Simulation summary

Q: What does PET-OMat-S (machine-learned potential) give for the point defect Cr_V in orthorhombic Ca3VN3 (space group Cmcm, orthorhombic) (1 out of 4)?
A: The substitution energy is 0.89 eV.

Q: What does r2SCAN+rVV10 give for the point defect Sb_Si in zircon-type ZrSiO4 (1 out of 6)?
A: The substitution energy is 8.53 eV.

Task: estimate the DFT-PBEsol result for the point defect Cu_Co (site 3 of 3) in rhombohedral Ti2Co3Sn2 (space group R3m, rhombohedral) (1 out of 12).
Answer: substitution energy 0.55 eV

Task: estimate the PET-OMAD-S (machine-learned potential) result for the point defect Ca_Y in monoclinic LaY2Ir7Cu2 (space group C2/m, monoclinic) (1 out of 6).
Answer: substitution energy 1.17 eV

Task: estimate the SevenNet-l3i5 (machine-learned potential) result for the point defect Sb_S in 1T-niobium disulfide (1 out of 18) (remark: doubtful: it includes the strain energy of another functional's geometry).
Answer: substitution energy 1.47 eV

Task: estimate the r2SCAN-L result for the point defect Sn_Al in orthorhombic YAlGeO5 (space group Pbam, orthorhombic) (1 out of 4) (remark: doubtful: it includes the strain energy of another functional's geometry).
Answer: substitution energy 6.93 eV

Task: estimate the DFT-PBEsol result for Sn substituting for In in Zn2In3AlO8 (space group R-3m) (1 in 6).
Answer: substitution energy 0.63 eV

Task: estimate the PET-OMat-S (machine-learned potential) result for Fe substituting for Al in AlN (space group Fm-3m) (1 in 16).
Answer: substitution energy 3.46 eV

Q: What does MACE-MPA-0 (machine-learned potential) give for the point defect C_N in rhombohedral Hf3AuN (space group R-3m, rhombohedral) (1 out of 7)?
A: The substitution energy is 2.12 eV.

Task: estimate the DFT (LDA) result for the point defect Cs_Ba in scheelite-type barium tungstate (1 out of 4) (remark: doubtful: it includes the strain energy of another functional's geometry).
Answer: substitution energy 5.92 eV

Q: What does DFT-PBEsol give for the point defect Bi_Te in cinnabar-type cadmium telluride (1 out of 12)?
A: The substitution energy is 1.52 eV.

Task: estimate the DFT-r2SCAN result for Te substituting for Bi in SrZnBiF (space group P4/nmm) (1 in 8) (remark: doubtful).
Answer: substitution energy -0.58 eV

Q: What does DFT-HSE06 give for the point defect Ge_Zn in monoclinic La3Pd4Zn4 (space group C2/m, monoclinic) (1 out of 12)?
A: The substitution energy is -0.50 eV.

Task: estimate the DFT-PBEsol result for the point defect C_P in orthorhombic silver thiophosphate (space group Pmn21, orthorhombic) (1 out of 4).
Answer: substitution energy 2.85 eV

Task: estimate the r2SCAN+SOC result for Cd substituting for Zn in CuZnAs (space group F-43m) (1 in 8).
Answer: substitution energy 0.29 eV

Task: estimate the DFT (LDA) result for the point defect Rh_Ti in rhombohedral Ti3Ni4 (space group R-3, rhombohedral) (1 out of 12) (remark: doubtful: it includes the strain energy of another functional's geometry).
Answer: substitution energy 0.25 eV

Q: What does DFT-PBEsol give for the point defect In_Ga (next to 2 As and 2 Se) in tetragonal AgGa3As2Se2 (space group P-4m2, tetragonal) (1 out of 12)?
A: The substitution energy is 0.24 eV.

Task: estimate the rVV10 result for the point defect Br_Se in rhombohedral TaMoS3Se (space group R3m, rhombohedral) (1 out of 4).
Answer: substitution energy 0.28 eV

Task: estimate the PET-OMat-S (machine-learned potential) result for the point defect Pb_Al (site 2 of 6) in trigonal AgCu3Al6 (space group P3m1, trigonal) (1 out of 18).
Answer: substitution energy 1.13 eV

Q: What does vdW-DF-cx give for the point defect Lu_Pt in fluorite-type PtSn2 (1 out of 8) (remark: doubtful: it includes the strain energy of another functional's geometry)?
A: The substitution energy is 1.56 eV.

Task: estimate the BLYP result for the point defect Ta_Y in tetragonal Y2RuAgC (space group P4/mmm, tetragonal) (1 out of 12) (remark: doubtful: it includes the strain energy of another functional's geometry).
Answer: substitution energy 2.06 eV

Q: What does DFT-HSE06 give for the point defect Na_Hf in orthorhombic Hf2Ti2Al3 (space group Cmmm, orthorhombic) (1 out of 8)?
A: The substitution energy is 3.27 eV.

Task: estimate the PET-OMat-S (machine-learned potential) result for the point defect Re_Mn in tetragonal In2CuMnS4 (space group I-42m, tetragonal) (1 out of 4).
Answer: substitution energy 2.97 eV

Q: What does PET-OMAD-S (machine-learned potential) give for Zn substituting for In in HfPdIn2 (space group P4/mmm) (1 in 16)?
A: The substitution energy is 0.16 eV.

Task: estimate the MACE-MPA-0 (machine-learned potential) result for the point defect Te_Se in monoclinic PbSnSSe (space group P21/m, monoclinic) (1 out of 8).
Answer: substitution energy 0.43 eV

Q: What does DFT-HSE06 give for the point defect Pt_Li in monoclinic LiSr2SiO4F (space group P21/m, monoclinic) (1 out of 4)?
A: The substitution energy is 5.97 eV.

Q: What does DFT-PBEsol give for the point defect Cl_Se in tetragonal Y2CdSe4 (space group I41/amd, tetragonal) (1 out of 16)?
A: The substitution energy is -0.36 eV.

Task: estimate the DFT-r2SCAN result for Ni substituting for Pd in HfPdCuIn (space group F-43m) (1 in 8).
Answer: substitution energy 0.59 eV

Task: estimate the DFT-PBEsol result for P substituting for N (site 1 of 3) in Mg2TiSiN4 (space group Pmn21) (1 in 16).
Answer: substitution energy 3.30 eV

Q: What does rVV10 give for the point defect P_S (site 2 of 3) in trigonal In6TeS3Se2 (space group P3m1, trigonal) (1 out of 9)?
A: The substitution energy is 1.61 eV.

Q: What does DFT-r2SCAN give for the point defect C_P in tetragonal Al2PBi (space group I-42d, tetragonal) (1 out of 8)?
A: The substitution energy is 2.21 eV.

Task: estimate the rMS-RPBEl result for Sb substituting for Sn in IrSn (space group P-3m1) (1 in 18) (remark: doubtful: it includes the strain energy of another functional's geometry).
Answer: substitution energy -0.22 eV